1. Nb2VRu (P4/mmm), element: V: PBE main component Vzz of the vanadium EFG tensor -2.15 10²¹ V/m², V quadrupolar asymmetry parameter ηQ 0.00, ⁵¹V NQCC 2.71 MHz, frequency ν_NQR of the highest ⁵¹V NQR transition 0.58 MHz